Computed values

Formula & Case & Functional & Remark & Energy shift of the bottom of the conduction band on doping, with the cores of the host atoms lined up [eV] & Fraction of spectral weight preserved at the conduction band edge [%] & Zn character of the CBM [%] & E$_c$(minority spin) − E$_c$(majority spin) [eV] \\
\hline
4H-SiC (P63mc) doped with 7.6×10²⁰ cm⁻³ Zn (1.56% of the Si sublattice) & periodic array of neutral dopants, site beside 4 C (hexagonal), at the undoped r2SCAN lattice, site symmetry 3m, no spin-orbit coupling & HSE06 on r2SCAN geometries & not checked against measurements; another form is close in energy, and other methods may prefer it & 0.070 & 98 & 0.5 & 0.012 \\